Computed values

[r2SCAN] wadeite (K2ZrSi3O9): magnitude of the Zr quadrupole coupling constant = 6.21 MHz, highest ν_NQR(Zr) = 1.86 MHz, V_zz at the Si nucleus = 3.18 ×10²¹ V/m², Si quadrupolar asymmetry parameter η_Q = 0.95
[r2SCAN+rVV10] K8Br4Cl3 in C2/m, monoclinic: mean K Bader volume = 23.5 Å^3, mean Br Bader volume = 47.2 Å^3, mean Cl Bader volume = 42.1 Å^3
[r2SCAN] bixbyite In2O3 in Ia-3, cubic: average Bader charge of In = 1.95 e, average Bader charge of O = -1.30 e
[r2SCAN] YMnAl11 in C2/m, monoclinic: average Bader charge of Y = 1.57 e, average Bader charge of Mn = -1.39 e, average Bader charge of Al = -0.02 e
[r2SCAN+SOC] RbScHBP2O9 in P-1, triclinic: spin-splitting energy ΔE (VB) = 0.00 meV, spin-splitting coefficient α_VB = 0.00 eV Å, conduction band spin-splitting energy = 0.00 meV, spin-splitting coefficient α for conduction electrons = 0.00 eV Å
[r2SCAN+rVV10 shifted to the HSE06 gap] KTaCl6 in C2/c, monoclinic: refractive index at 589 nm nearly normal to the ab plane = 2.03, n_b(589 nm) = 2.03, refractive index at 589 nm for light polarized at 6° to a = 2.05
[r2SCAN+U shifted to the HSE06 gap] Ba2ZrVO6 in I4/mmm, tetragonal: RI (long-wavelength limit) = 2.17, high-frequency dielectric constant = 4.71, refractive index at 589 nm = 2.24, zero-frequency electronic birefringence Δn(0) = 0.080, birefringence at 589 nm = 0.100, direct absorption edge (α = 1 μm⁻¹) = 3.69 eV
[r2SCAN+rVV10] K5H3Br2 in C2/m: b-axis hole effective mass = 4.5 m_e, a-axis hole mass m_h,a = 6.7 m_e, effective mass of holes along c* = 20 m_e
[r2SCAN] Y5In2Si in Pbam: imaginary part of the interband dielectric function at 3 eV = 10, imaginary part of the interband dielectric function at 5 eV = 6.4
[r2SCAN+rVV10] K2NaOCl in Amm2: splitting of the top two valence bands = 0.00 eV
[r2SCAN] ordered Hf0.75Zr0.25O2 in P1, triclinic: elastic stiffness C11 = 410 GPa, elastic stiffness C12 = 132 GPa, elastic stiffness C13 = 146 GPa, elastic stiffness C22 = 402 GPa, elastic stiffness C23 = 110 GPa, elastic stiffness C33 = 380 GPa
[r2SCAN+U] AlW3O8 in P-1, triclinic: shear modulus = 105 GPa, modulus of elasticity = 273 GPa, Poisson's ratio ν = 0.30, mass density = 9.15 g/cm^3, bulk modulus = 219 GPa, universal anisotropy = 0.70
[r2SCAN] CaPd2Ge2 in P4/nmm, tetragonal: shortest Pd–Ge bond length = 2.47 angstrom, shortest Ca–Pd bond length = 3.24 angstrom
[r2SCAN] Y4BSe2S in I-4m2, tetragonal: imaginary part of the interband dielectric function at 3 eV = 6.1, imaginary part of the interband dielectric function at 5 eV = 5.6
[r2SCAN] Sc2TeO6 in P42/mnm, tetragonal: elastic stiffness C11 = 251 GPa, elastic stiffness C12 = 161 GPa, elastic stiffness C13 = 125 GPa, elastic stiffness C33 = 397 GPa, elastic stiffness C44 = 91.5 GPa, elastic stiffness C66 = 187 GPa
[r2SCAN] PtTi3N2 in P63/mmc, hexagonal: lightness (L*) = 79, a* value = 2, CIELAB b* = -1, C*_ab = 2